{"compound": "CH3CH2CH2CH3 adsorbed on Ir(100)", "method": "detailed balance with unit sticking on rev-vdW-DF2", "remark": "this method missed its lab check on binding energies", "lg(k_des/s⁻¹) at T = 200 °C": 9.6, "lg(k_des/s⁻¹) at T = 300 °C": 10.7, "lg(k_des/s⁻¹) at T = 400 °C": 11.4}
{"compound": "bare hexagonal La₂O₃(0001) surface", "system": "N atom (bonded to 2 O and La of the surface) of reacted NF3 (split into NO (with O from the slab, on La and O) and 3 × F (on La)), coverage 0.83 per nm²", "method": "PBEsol ΔSCF on r²SCAN+rVV10 geometries", "remark": "its lab check passed, but had no case like this; other products may be lower; a little less sure, as it converged slowly", "N 1s binding energy (referenced to the vacuum level of the adsorbate-free surface, calibrated to one measured line) [eV]": 407.17}
{"compound": "B diffusion along the coincidence interface of Rh(111) with two sheets of graphene", "system": "matched at 13:16 surface cells, rotated by 13.9°, graphene strained by -1.6% and -1.6%", "method": "rev-vdW-DF2", "remark": "the same calculation in r2SCAN missed its lab check; an idealized interface", "ΔE_seg (reference: most stable solute site in bulk Rh, negative = segregation favored) [eV]": -0.38}
{"compound": "baddeleyite (zirconia)", "system": "W_Zr, charge -1, spin 3/2, about C1 symmetry, nucleus: O with 3 Zr at 2.09 to 2.16 Å, 2.76 Å from the atom with the most spin", "method": "PBEsol on HSE06 geometries", "¹⁷O A_iso [MHz]": -12.8, "A_dip(¹⁷O) (A∥ = A_iso + 2A_dip) [MHz]": -1.48, "electric quadrupole interaction constant eQV_zz/h of O-17 [MHz]": 1.12, "spin density integrated over the atom's Voronoi cell [electrons]": 0.057}